Relaxed structures from a DFT study of the reaction O-Zr(NEtMe)3* + OH → O-Zr(NEtMe)2(OH)* + NEtMe (ligand's substitution by a radical; following O-H* + Zr(NEtMe)4 → O-Zr(NEtMe)3* + HNEtMe; the grafted Zr is bonded to two O of the surface) on hydroxylated monoclinic ZrO2(-111), with 4.5 bridging OH per nm²

They can include metastable forms and reference structures, such as a clean host or a free molecule. Learned potentials proposed many of the starting structures, and made any amorphous part.

A slab (C6H28N2O79Zr37), relaxed in r2SCAN+rVV10 with the first 45 atoms held:
152
Lattice="11.9703 0 0 -4.9808 11.1149 0 0 0 27.5" pbc="T T F"
H 0.136 2.003 6.001
H 6.455 5.707 6.001
H 0.808 9.414 6
H 7.439 2.711 6.131
H 1.79 6.416 6.131
H -3.862 10.115 6.135
O -0.314 2.757 6.399
O 6.005 6.461 6.4
O 0.357 10.167 6.4
O 7.946 3.331 6.665
O 2.297 7.037 6.664
O -3.355 10.739 6.665
O 10.665 0.424 7.316
O 5.014 4.129 7.315
O -0.636 7.834 7.316
O 4.149 0.677 7.63
O 8.146 0.699 7.563
Zr 9.684 2.355 7.648
O -1.501 4.382 7.631
O 2.496 4.404 7.561
Zr 4.033 6.059 7.648
O -3.155 8.109 7.562
O 4.819 8.087 7.63
Zr -1.617 9.764 7.647
Zr 3.741 2.632 8.046
Zr -1.91 6.337 8.046
Zr 4.411 10.042 8.046
Zr 6.226 0.108 8.101
Zr 0.575 3.813 8.1
Zr 6.894 7.518 8.101
O 1.751 2.014 8.175
O 8.07 5.719 8.178
O 2.42 9.424 8.178
Zr 0.501 0.4 8.405
Zr 6.821 4.106 8.405
Zr 1.17 7.811 8.405
O 5.89 2.14 8.743
O 0.24 5.845 8.743
O 6.559 9.55 8.743
O -0.659 2.231 9.026
O 5.661 5.936 9.027
O 0.01 9.641 9.027
O 8.57 3.07 9.241
O 2.919 6.775 9.241
O -2.731 10.48 9.241
O 3.789 2.991 9.992
O -1.851 6.727 9.992
O 4.464 10.421 9.978
O 6.672 0.2 10.31
O 1.035 3.886 10.332
O 7.358 7.594 10.315
O 0.251 0.316 10.543
O 6.566 4.024 10.544
O 0.911 7.726 10.546
Zr 5.557 2.03 10.841
Zr 6.236 9.435 10.841
Zr -0.102 5.746 10.872
O -1.401 4.168 11.019
O 4.922 7.878 11.035
O 4.243 0.462 11.07
Zr -0.279 2.331 11.163
Zr 6.043 6.044 11.167
Zr 2.97 7.257 11.248
Zr 0.398 9.747 11.173
Zr 8.621 3.565 11.252
Zr -2.682 10.94 11.288
O 9.733 1.743 11.39
O 4.081 5.426 11.393
O -1.547 9.137 11.449
Zr 8.427 0.172 11.563
Zr 2.772 3.861 11.588
Zr -2.851 7.556 11.603
O 1.785 1.836 11.923
O 8.109 5.589 11.898
O 2.464 9.288 11.855
O 7.295 2 12.104
O 1.656 5.701 12.107
O -4.002 9.39 12.091
O 4.559 2.916 12.439
O 5.23 10.38 12.401
O -1.105 6.58 12.469
O -0.239 2.773 13.196
O 6.068 6.441 13.187
O 0.466 10.222 13.204
O 8.969 3.643 13.382
O 3.341 7.367 13.383
O -2.374 11.016 13.544
O 8.095 0.045 13.667
O 2.427 3.75 13.685
O -3.142 7.476 13.728
Zr 7.823 5.487 14.03
Zr 2.204 9.173 13.997
Zr 1.496 1.756 14.051
O 0.914 7.589 14.21
Zr 7.799 2.092 14.303
Zr 2.09 5.788 14.307
Zr 4.592 3.292 14.371
O 6.597 3.89 14.351
Zr -3.657 9.421 14.38
Zr 5.225 10.654 14.354
O 0.262 0.145 14.513
Zr -1.041 6.968 14.493
O 6.339 8.828 14.475
O 5.854 1.502 14.814
O 9.827 1.522 14.767
Zr -1.364 3.531 14.774
O 0.178 5.183 14.826
O 4.163 5.22 14.806
Zr 4.943 7.251 14.767
Zr -0.558 11.067 14.805
O -1.476 9.074 15.049
O 3.323 1.782 15.084
O -2.337 5.415 15.081
O 3.959 9.194 15.155
O 6.739 6.403 15.746
O 1.167 9.966 15.729
O 0.382 2.622 15.777
O 8.669 3.113 16.045
O 2.939 6.845 16.012
H 0.889 3.31 16.221
H 7.246 7.127 16.154
H 1.735 10.514 16.278
H 8.208 3.871 16.423
H 2.46 7.587 16.399
O -3.71 9 16.418
O -0.889 7.188 16.722
H 1.8 0.473 16.945
H 6.047 1.614 17.21
H -0.942 6.371 17.223
Zr -1.956 8.922 17.183
N -1.145 10.977 17.166
H 2.861 1.734 17.535
C 2.665 0.66 17.585
H 0.674 10.375 18.021
C 4.902 0.036 18.176
C 5.579 1.403 18.172
H 4.867 2.203 18.382
H 2.379 0.412 18.619
H 6.349 1.439 18.946
H -4.143 9.266 18.963
H 0.583 8.443 19.201
N -2.148 8.616 19.239
H -0.508 10.967 19.172
H -0.015 6.785 19.29
C 0.083 7.718 19.848
C -3.465 8.96 19.765
H 8.043 8.107 20.283
C -1.268 8.226 20.321
H -3.407 9.788 20.488
H 0.738 7.528 20.699
H -1.752 7.445 20.931
H -1.118 9.08 21.004

A slab (C6H28N2O79Zr37), relaxed in r2SCAN+rVV10 with the first 45 atoms held:
152
Lattice="11.9703 0 0 -4.9808 11.1149 0 0 0 27.5" pbc="T T F"
H 0.136 2.003 6.001
H 6.455 5.707 6.001
H 0.808 9.414 6
H 7.439 2.711 6.131
H 1.79 6.416 6.131
H -3.862 10.115 6.135
O -0.314 2.757 6.399
O 6.005 6.461 6.4
O 0.357 10.167 6.4
O 7.946 3.331 6.665
O 2.297 7.037 6.664
O -3.355 10.739 6.665
O 10.665 0.424 7.316
O 5.014 4.129 7.315
O -0.636 7.834 7.316
O 4.149 0.677 7.63
O 8.146 0.699 7.563
Zr 9.684 2.355 7.648
O -1.501 4.382 7.631
O 2.496 4.404 7.561
Zr 4.033 6.059 7.648
O -3.155 8.109 7.562
O 4.819 8.087 7.63
Zr -1.617 9.764 7.647
Zr 3.741 2.632 8.046
Zr -1.91 6.337 8.046
Zr 4.411 10.042 8.046
Zr 6.226 0.108 8.101
Zr 0.575 3.813 8.1
Zr 6.894 7.518 8.101
O 1.751 2.014 8.175
O 8.07 5.719 8.178
O 2.42 9.424 8.178
Zr 0.501 0.4 8.405
Zr 6.821 4.106 8.405
Zr 1.17 7.811 8.405
O 5.89 2.14 8.743
O 0.24 5.845 8.743
O 6.559 9.55 8.743
O -0.659 2.231 9.026
O 5.661 5.936 9.027
O 0.01 9.641 9.027
O 8.57 3.07 9.241
O 2.919 6.775 9.241
O -2.731 10.48 9.241
O 3.79 2.992 9.993
O -1.851 6.726 9.992
O 4.463 10.421 9.978
O 6.672 0.2 10.31
O 1.035 3.886 10.331
O 7.358 7.594 10.316
O 0.251 0.316 10.544
O 6.566 4.023 10.544
O 0.91 7.726 10.546
Zr 5.557 2.031 10.841
Zr 6.236 9.435 10.84
Zr -0.102 5.746 10.872
O -1.401 4.168 11.019
O 4.922 7.878 11.035
O 4.243 0.462 11.067
Zr -0.279 2.331 11.163
Zr 6.044 6.043 11.167
Zr 2.97 7.256 11.247
Zr 0.397 9.747 11.172
Zr 8.621 3.565 11.252
Zr -2.682 10.942 11.287
O 9.733 1.743 11.391
O 4.081 5.425 11.393
O -1.547 9.137 11.449
Zr 8.427 0.173 11.562
Zr 2.772 3.86 11.588
Zr -2.851 7.555 11.603
O 1.785 1.837 11.921
O 8.109 5.589 11.898
O 2.462 9.288 11.855
O 7.295 2.001 12.105
O 1.657 5.699 12.107
O -4.002 9.391 12.09
O 4.559 2.914 12.441
O 5.227 10.379 12.4
O -1.106 6.579 12.471
O -0.238 2.775 13.197
O 6.068 6.439 13.188
O 0.465 10.227 13.203
O 8.97 3.645 13.384
O 3.343 7.366 13.382
O -2.373 11.018 13.541
O 8.094 0.045 13.666
O 2.428 3.748 13.686
O -3.146 7.474 13.729
Zr 1.496 1.756 14.049
Zr 7.824 5.487 14.03
Zr 2.206 9.173 13.994
O 0.915 7.588 14.203
Zr 7.798 2.093 14.303
Zr 2.092 5.787 14.306
Zr 4.591 3.289 14.373
O 6.596 3.889 14.351
Zr -3.659 9.424 14.37
Zr 5.222 10.654 14.352
O 0.259 0.147 14.5
Zr -1.038 6.966 14.495
O 6.336 8.829 14.472
O 5.853 1.502 14.82
O 9.825 1.522 14.767
Zr -1.363 3.531 14.776
O 0.18 5.183 14.828
O 4.164 5.218 14.807
Zr 4.943 7.251 14.765
Zr -0.555 11.065 14.804
O -1.481 9.07 15.036
O 3.323 1.776 15.089
O -2.336 5.417 15.086
O 3.956 9.194 15.155
O 6.738 6.402 15.749
O 1.164 9.959 15.723
O 0.383 2.618 15.777
O 8.671 3.115 16.047
O 2.937 6.845 16.011
H 0.892 3.3 16.228
H 7.243 7.127 16.157
H 1.728 10.491 16.293
H 8.211 3.874 16.423
H 2.457 7.59 16.391
O -3.719 9.036 16.416
O -0.86 7.207 16.727
H 1.855 0.591 17
H 6.224 1.362 17.222
H -0.896 6.402 17.249
Zr -1.968 8.931 17.169
N -1.135 10.963 17.19
C 2.733 0.709 17.639
H 2.997 1.77 17.613
H 0.611 10.162 18.047
C 5.748 1.19 18.189
C -0.054 11.02 18.197
H 5.122 2.058 18.402
H 2.439 0.454 18.668
H 6.524 1.147 18.956
H 7.689 8.765 19.104
N -2.21 8.449 19.179
H -0.501 10.892 19.193
H -0.245 7.818 19.419
C -3.516 8.448 19.817
C -1.173 7.859 20.006
H -1.434 6.812 20.244
H 8.183 7.444 20.178
H -3.568 9.129 20.677
H -0.629 9.636 21.125
C -0.892 8.594 21.314
H -0.064 8.121 21.845
H -1.76 8.579 21.975
